Computed values

underdense amorphous InGaZnO4 of density 4.75 g/cm³, Ga atom (neighbours O at 1.79, 1.85, 1.86 and 1.94 Å; nearest metal Zn at 2.76 Å; 1.73 Å from the defect) at an O vacancy (charge +2; the missing O was bonded to 2 In and 1 Ga; nearest metals Ga at 1.7 Å, In at 2.5 Å, In at 2.7 Å, Zn at 3.1 Å and In at 3.4 Å)
functional: r²SCAN ΔSCF
remark: not checked against measurements; a learned potential made the glass; without the cell's charged background, about 0.2 eV higher per unit of positive charge
Ga 2p chemical shift in binding energy, referenced to the average of all Ga sites in the defect-free film: 0.56 eV